Simulation summary

1. bare Mo(110), surface Mo atom (bonded to 10 Mo, and to 2 C of the adsorbate; 0.1 Å above the adsorbate-free surface's top heavy atom; one of 3 alike) beside the adsorbed product of the step RuCp2 → Ru(C5H5)* + C5H5*, coverage 0.89 per nm²: r2SCAN ΔSCF on r2SCAN+rVV10 geometries (remark: its lab check passed, but had no case like this; the product may have lower forms) Mo 3d5/2 XPS peak position on a Fermi-referenced binding-energy scale calibrated with one measured line 227.83 eV, EB(Mo 3d5/2) − EB(substrate Mo 3d5/2) -0.07 eV, initial-state contribution to the substrate-referenced molybdenum 3d5/2 binding-energy shift 0.06 eV, final-state relaxation term in BE(Mo 3d5/2) − BE(substrate Mo 3d5/2) -0.13 eV